With MACE-MPA-0 (machine-learned potential), we obtain for the (010) surface of HfZrO4 (Pmmn) (7.1 Å film) an E_surf of 0.88 J/m2.
With GGA-PBEsol, we obtain for the (010) surface of Sb4Se3Te3 (C2/m) (8.3 Å film) an E_surf of 0.35 J/m2.
With GGA-PBE, we obtain for the (10-10) surface of zirconium nitride (P63/mmc) (11.0 Å film) (remark: doubtful: it includes the strain energy of another functional's geometry) an E_surf of 2.05 J/m2.
With MACE-MPA-0 (machine-learned potential), we obtain for the (11-20) surface of SbAs (R3m) (10.1 Å film) an E_surf of 0.48 J/m2.